First-principles data

At the TM level, TaNiPt (C2/m) (at 3 GPa) (remark: doubtful: the average over energy may be far from the value at the Fermi level itself, and can even change the other way) shows an average DOS within approximately ±0.4 eV of the Fermi level of 0.467 states/eV per atom.
According to vdW-DF2, Ni3Cu7 (C2/m, #12) (remark: doubtful: it includes the strain energy of another functional's geometry) has an E_f of 0.10 eV/atom.
At the GFN1-xTB (tight binding) level, NbMoS4 (P-3m1) (remark: doubtful: it relaxed to a cell whose proportions differ from the given one's by over 8%) shows a volume per atom of 17.0 Å³/atom.
At the DFT (PBEsol) level, ScAg2O4 (I4_1/a, #88) ((001) biaxial strain, ε = -1%) (remark: doubtful: the average over energy may be far from the value at the Fermi level itself, and can even change the other way) shows an average DOS within approximately ±0.4 eV of the Fermi level of 0.499 states/eV per atom.
According to DFT (PBEsol), Mg2LaBiO6 (R3, #146) has a static dielectric constant ε_0 of 15.8.
According to r²SCAN+SOC, CdZn6Se7 (R3m, #160) has a m_h* (harmonic average over directions) of 0.397 m₀.
According to HSE06 hybrid DFT, CaPdBN (P4/nmm, #129) (remark: doubtful: it includes the strain energy of another functional's geometry) has an E_f of -0.99 eV/atom.
According to TPSSh, KAg2TlSe2 (P-3m1) has a volume per atom of 27.0 Å³/atom.